First-principles data

r2SCAN on r2SCAN+rVV10 geometries predicts that a surface Ti atom (bonded to 5 N, and to N of the adsorbate; level with the adsorbate-free surface's top heavy atom; one of 3 alike) beside intact adsorbed Hf(NEtMe)4 on bare TiN(100) (coverage 0.56 per nm²) has a ground-state q_Bader(Ti) of 1.84 e, a Q_Bader of Ti (final state, incl. core-hole charge) of 1.46 e and a difference between the highest and lowest initial-state Ti 2p3/2 shifts of like atoms of 0.39 eV.

r2SCAN on r2SCAN+rVV10 geometries gives a Ti atom (bonded to 4 O, and to Rh of the surface) of intact adsorbed Ti(OMe)4 on bare Rh(111) slab (areal coverage of 1.01 per square nanometer) a ground-state q_Bader(Ti) of 2.02 e, a Q_Bader of Ti (final state, incl. core-hole charge) of 1.70 e and an adsorbate's uptake of Bader electrons in response to core ionisation (overstates the charge transfer) of 1.07.

DFT (r2SCAN) gives a Ti–C defect pair (Ti_Ga–C_O) in monoclinic Ga₂O₃ (charge +1, on the O site with 3 Ga at 1.84 to 1.94 Å and the Ga site with 6 O at 1.94 to 2.07 Å, atom: Ti with 5 O at 1.90 to 2.14 Å and 1 C at 2.04 Å, part of the defect) a Ti Bader charge q (ground state) of 2.20 e.

r2SCAN on r2SCAN+rVV10 geometries predicts that a surface Ti atom (bonded to 7 Si, and to N of the adsorbate; 0.3 Å above the adsorbate-free surface's top heavy atom) beside intact adsorbed W(NtBu)2(NMe2)2 on clean C54-TiSi₂(001) (areal coverage of 0.64 per square nanometer) (remark: the thin slab distorts; the surface is metastable, as it has a lower form; partly dissociated, with a bond stretched by over 18%; a bond of the surface opens) has a ground-state q_Bader(Ti) of 1.48 e and a Q_Bader of Ti (final state, incl. core-hole charge) of 1.08 e.

r2SCAN on r2SCAN+rVV10 geometries predicts that a surface Ti atom (bonded to 6 O; 1.4 Å below the adsorbate-free surface's top heavy atom) beside intact adsorbed Si(nPr)(OMe)3 on hydroxylated anatase TiO₂(001) surface (4.7 terminal OH/nm²) (areal coverage of 0.78 per square nanometer) (remark: the real surface's full reconstruction is left out) has a ground-state q_Bader(Ti) of 2.33 e and a Q_Bader of Ti (final state, incl. core-hole charge) of 2.13 e.

r2SCAN on r2SCAN+rVV10 geometries gives a Ti atom (in a molecule with no bond to the surface; bonded to 4 Br) of intact adsorbed TiBr4 on amorphous SiO₂ surface with OH at an areal density of 4.1 nm⁻² (areal coverage of 0.69 per square nanometer) (remark: one small patch, and a learned potential made the glass; the surface is metastable, as it has a lower form) a ground-state q_Bader(Ti) of 1.82 e, a Q_Bader of Ti (final state, incl. core-hole charge) of 1.52 e and an adsorbate's uptake of Bader electrons in response to core ionisation (overstates the charge transfer) of 0.12.

DFT (r2SCAN) gives an extra Ti atom in amorphous HfO2 (charge +3, mean over cells' lowest sites) (remark: a learned potential made the glass) a net Bader charge of Ti of 2.01 e and a total magnetic moment of 1 μ_B.

DFT (r2SCAN) gives Ti on the Si site in IrSi in Pnma a Ti Bader charge of 1.60 e, an atomic magnetic moment of titanium of 0 μ_B, a V_rel of 4.2 Å^3, a d_min(Ti-Ir) of 2.46 Å and a d_min(Ti-Si) of 2.81 Å.

DFT (r2SCAN) predicts that vacancy-mediated Ti diffusion in OsAl in Pm3̄m (substituting for Al, as a complex with a vacant Al site) has a QTAIM (Bader) net atomic charge of Ti at the saddle point of 1.45 e, a μ(Ti) at the transition state of 0 μ_B, a transition-state relaxation volume of 2.6 Å^3 and a nearest titanium-osmium distance at the transition state of 2.41 Å.

DFT (r2SCAN) predicts that Ti on Nb's site in Nb4N3 in I4/mmm (the lowest of the inequivalent sites) has a Ti Bader charge of 1.65 e, an atomic magnetic moment of titanium of 0 μ_B, a V_rel of -1.9 Å^3 and a d_min(Ti-N) of 2.11 Å.

r2SCAN on r2SCAN+rVV10 geometries predicts that a Ti atom (in Cl3Ti; bonded to 3 Cl, and to 3 Au of the surface) of the adsorbed product of the step TiCl4 → TiCl3* + Cl* on bare Au(111) slab (areal coverage of 0.86 per square nanometer) (remark: the real surface's full reconstruction is left out; the product may have lower forms) has a ground-state q_Bader(Ti) of 1.87 e, a Q_Bader of Ti (final state, incl. core-hole charge) of 1.49 e and an adsorbate's uptake of Bader electrons in response to core ionisation (overstates the charge transfer) of 1.21.

r2SCAN on r2SCAN+rVV10 geometries gives a surface Ti atom (bonded to 9 Ti, and to C and O of the adsorbate; level with the adsorbate-free surface's top heavy atom; one of 3 alike) beside the adsorbed product of the step CoCp(CO)2 → Co(C5H5)(CO)* + CO* on bare Ti(0001) (coverage 0.84 per nm²) (remark: the product may have lower forms) a ground-state q_Bader(Ti) of 0.21 e, a Q_Bader of Ti (final state, incl. core-hole charge) of -0.34 e and a difference between the highest and lowest initial-state Ti 2p3/2 shifts of like atoms of 0.14 eV.